First-principles data

compound; symmetry; theory; enthalpy of formation [eV atom⁻¹]
V3Ni5B2; P4/mbm, tetragonal; GGA-PBE; -0.21